Ag3Al4 (C2/m) was studied in DFT (PBEsol), where its electronic density of states near the Fermi level (within about 0.2 eV) equals 0.304 states/eV per atom.